Simulation summary

- bare wurtzite ZnO(10-10), reaction AlCl3 → AlCl2* + Cl* (dissociative adsorption), 1.34 nm² cell: r2SCAN+rVV10 (remark: charges from the smooth valence density) net Bader charge of the reacting Zn at the TS 1.23 e, net Bader charge of the reacting O at the TS -1.41 e, net Bader charge of the reacting Al at the TS 2.43 e, net Bader charge of the reacting Cl at the TS -0.66 e
- bare zinc-blende ZnS(110), etch step HCl(g) → Cl (on 1 Zn) + H (on 1 S), with the surface's Zn-S parted (HCl splitting its H-Cl bond, starting over Zn and S), 1.22 nm² cell: r2SCAN+rVV10 (remark: charges from the smooth valence density) Bader charge on the reacting Zn in the TS 0.98 e, Bader charge on the reacting S in the TS -0.83 e, Bader charge on the reacting Cl in the TS -0.53 e, Bader charge on the reacting H in the TS 0.29 e